Calculated properties

hybrid DFT (HSE06) predicts that Na on Mg's site next to Na on Mg's site in MgO in Fm-3m (charge -1, spin 1/2, about C2v symmetry, nucleus: Na with 6 O at 2.21 to 2.30 Å, part of the defect, 2.3 Å from the atom with the most spin, mean of 2 alike) (remark: HSE06, which gave the structure, may spread the hole too far; the isotropic part lacks core polarization) has a principal ²³Na hyperfine value (smallest in size) of -2.52 MHz, a principal ²³Na hyperfine value (middle in size) of -11.2 MHz and a principal ²³Na hyperfine value (largest in size) of -11.3 MHz. hybrid DFT (HSE06) gives Na on Sr's site next to Na on Sr's site in tetragonal SrTiO3 in I4/mcm (charge -1, spin 1/2, about C1 symmetry, nucleus: Na with 8 O at 2.54 to 2.85 Å, part of the defect, 2.83 Å from the atom with the most spin) (remark: this charge is never the stable one; some of the distortion may be the host's own; the isotropic part lacks core polarization) a principal ²³Na hyperfine value (smallest in size) of -0.55 MHz, a principal ²³Na hyperfine value (middle in size) of -2.97 MHz and a principal ²³Na hyperfine value (largest in size) of -2.98 MHz.